1. CdMg3Te4 (space group Cm): PBEsol orientationally averaged effective hole mass (harmonic average) 0.357 m0, Voigt–Reuss–Hill shear modulus 11.62 GPa, aggregate Young's modulus Y (VRH) 31.60 GPa, ν_VRH 0.360, longitudinal wave velocity of the polycrystalline aggregate 3.513 km/s
2. ilmenite-type lithium metaarsenate: PBEsol (remark: doubtful) orientationally averaged effective hole mass (harmonic average) 3.045 m0
3. Ga1 Lu2 O6 Sc1 (space group P-6m2), +1.5% uniaxial strain along [1-100]: LDA orientationally averaged effective hole mass (harmonic average) 1.392 m0, E(ε) − E(0) 1.479 meV per atom, uniaxial stress (+ tensile, − compressive) 2.764 GPa
4. Br1 I1 Ni1 (space group R3m): PBE+D3(BJ) (remark: doubtful: the gap is so narrow that the bands may be inverted) orientationally averaged effective hole mass (harmonic average) 0.694 m0
5. KLiTe (space group P4/nmm), -1.5% biaxial strain in the (001) plane: r2SCAN+D3(BJ) (remark: doubtful) orientationally averaged effective hole mass (harmonic average) 0.682 m0
6. Mo1 S1 Se1 Te2 W1 (space group P3m1), +1.6% uniaxial strain along [11-20]: rev-vdW-DF2 orientationally averaged effective hole mass (harmonic average) 1.024 m0, E(ε) − E(0) 2.509 meV per atom, uniaxial stress (+ tensile, − compressive) 2.324 GPa
7. Hf1 O8 Ti2 Zr1 (space group C2/m), -1% biaxial strain in the (100) plane: PBE orientationally averaged effective hole mass (harmonic average) 2.054 m0
8. Ti2N2O (space group Cmc21): PBEsol (remark: doubtful) orientationally averaged effective hole mass (harmonic average) 2.021 m0
9. B2 Ba1 S4 (space group Cc), +2.4% biaxial strain in the (100) plane, other dimensions held: RPBE orientationally averaged effective hole mass (harmonic average) 1.984 m0
10. O5 Sn1 W1 (space group I4mm), on the lattice of TiWO5: r2SCAN (remark: doubtful) orientationally averaged effective hole mass (harmonic average) 1.404 m0
11. rhombohedral BiFeO3 (space group R3c), +0.75% biaxial strain in the (0001) plane: PBEsol (remark: doubtful) orientationally averaged effective hole mass (harmonic average) 3.042 m0
12. Au1 Bi1 S1 Se1 (space group R3m), at 3 GPa: revPBE orientationally averaged effective hole mass (harmonic average) 0.644 m0
13. ferroelectric lithium niobate, +1% uniaxial strain along [11-20]: PBEsol orientationally averaged effective hole mass (harmonic average) 1.895 m0, E(ε) − E(0) 0.443 meV per atom, uniaxial stress (+ tensile, − compressive) 1.675 GPa
14. MoTe2, sheet: PBEsol orientationally averaged effective hole mass (harmonic average) 0.693 m0
15. Hf1 O8 Si2 Ti1 (space group Pmmm), -4.5% biaxial strain in the (010) plane, other dimensions held: PBEsol orientationally averaged effective hole mass (harmonic average) 1.954 m0, E(ε) − E(0) 96.98 meV per atom, mean in-plane stress σ_∥ (positive = tensile) -38.97 GPa
16. Sb2Ti2O7 (space group Fd-3m): r2SCAN orientationally averaged effective hole mass (harmonic average) 1.502 m0
17. Hf1 O8 Si1 Zr2 (space group Cm): SCAN (remark: doubtful) orientationally averaged effective hole mass (harmonic average) 5.531 m0
18. K3NaS2O8 (space group P-3m1): rSCAN (remark: doubtful) orientationally averaged effective hole mass (harmonic average) 4.485 m0
19. As1 Ga2 In1 P2 (space group P3m1): r2SCAN orientationally averaged effective hole mass (harmonic average) 0.174 m0
20. Bi1 Hf2 K1 O6 (space group Pmm2): PBE (remark: doubtful) orientationally averaged effective hole mass (harmonic average) 1.757 m0
21. silver tantalate (space group R-3c), +4.5% uniaxial strain along [1-100], other dimensions held: PBEsol (remark: doubtful) orientationally averaged effective hole mass (harmonic average) 1.277 m0
22. AgCuCl2 (space group P3m1), +3.6% biaxial strain in the (0001) plane: GFN1-xTB (tight binding) (remark: doubtful) orientationally averaged effective hole mass (harmonic average) 4.856 m0
23. Hf2 In2 O7 (space group C2/m), at 6 GPa: rSCAN orientationally averaged effective hole mass (harmonic average) 1.939 m0
24. Al5PAs4 (space group R3m), +1% biaxial strain in the (0001) plane, other dimensions held: vdW-DF-cx orientationally averaged effective hole mass (harmonic average) 0.253 m0, E(ε) − E(0) 2.584 meV per atom, mean in-plane stress σ_∥ (positive = tensile) 1.754 GPa
25. Al3 As2 P1 (space group Cc): PBE orientationally averaged effective hole mass (harmonic average) 0.279 m0
26. Al2 Cl1 N1, 2D sheet: PBE orientationally averaged effective hole mass (harmonic average) 1.225 m0
27. Li1 Na1 Nb2 O6 (space group R3), -1.6% biaxial strain in the (11-20) plane: PBE (remark: doubtful) orientationally averaged effective hole mass (harmonic average) 3.507 m0
28. F1 H2 Y1 (space group P4/mmm): PBEsol (remark: doubtful) orientationally averaged effective hole mass (harmonic average) 0.684 m0
29. Ga5AlN6 (space group R3), -1% uniaxial strain along [0001]: r2SCAN+D3(BJ) orientationally averaged effective hole mass (harmonic average) 0.568 m0
30. Mo1 Se4 W1 (space group C2/m), -4.5% uniaxial strain along [010], other dimensions held: optB88-vdW orientationally averaged effective hole mass (harmonic average) 0.976 m0
31. Al1 N7 Sc3 Y3 (space group Cm): r2SCAN orientationally averaged effective hole mass (harmonic average) 0.447 m0
32. Mo2SSe3 (space group P-6m2), -1% biaxial strain in the (0001) plane: PBE+D3(BJ) orientationally averaged effective hole mass (harmonic average) 1.246 m0, E(ε) − E(0) 3.056 meV per atom, mean in-plane stress σ_∥ (positive = tensile) -2.439 GPa